With HSE06, we obtain for C on Si's site with added H near the interface of HfO2/SiO2 on Si0.75Ge0.25(001) strained to Si (3.1 Å beneath interface 1 in Si₀.₇₅Ge₀.₂₅, upper (001) Si₀.₇₅Ge₀.₂₅–SiO₂ interface) (remark: one site in one model; not checked against measurements) a binding energy (positive if bound) relative to interstitial H 6.6 Å into the Si0.75Ge0.25 (Fermi level at the VBM of Si0.75Ge0.25) of 0.90 eV, a binding energy (positive if bound) relative to interstitial H 6.6 Å into the Si0.75Ge0.25 (Fermi level at mid-gap of Si0.75Ge0.25) of 1.36 eV and a binding energy (positive if bound) relative to interstitial H 6.6 Å into the Si0.75Ge0.25 (Fermi level at the CBM of Si0.75Ge0.25) of 1.21 eV.